[r²SCAN] (100)-oriented lithium borocarbide surface (Cmce, No. 64): surface energy γ = 0.45 J m⁻²